Calculated properties

O2 interstitial in amorphous Ga-Zn oxide with a cation ratio of Ga:Zn = 1:1, EF = E_CBM, with respect to O2(g) / HISS (remark: a learned potential made the glass; not checked against measurements, and a related check on crystals missed; without dispersion) / standard deviation of the energy of formation at charge 0 across sites neighbouring voids 0.28 eV / standard deviation of the energy of formation at charge -1 across sites neighbouring voids 0.49 eV / standard deviation of the energy of formation at charge -2 across sites neighbouring voids 0.42 eV
one added water molecule (whole or as two hydroxyls) in amorphous In-Zn oxide (In:Zn = 2:1), Fermi level at the conduction band minimum, against water vapour / HISS (remark: a learned potential made the glass; not checked against measurements, and a related check on crystals missed; without dispersion) / σ(E_f) over sites next to voids, two-hydroxyl form, q = 0 0.55 eV / standard deviation of the formation energy over sites neighboring voids, charge state 0, undissociated 0.34 eV
one added water molecule (whole or as two hydroxyls) in amorphous In-Ga oxide (In:Ga = 2:1), Fermi level at the conduction band minimum, against water vapour / HISS (remark: a learned potential made the glass; not checked against measurements, and a related check on crystals missed; without dispersion) / σ(E_f) over sites next to voids, two-hydroxyl form, q = 0 0.42 eV / standard deviation of the formation energy over sites neighboring voids, charge state 0, undissociated 0.60 eV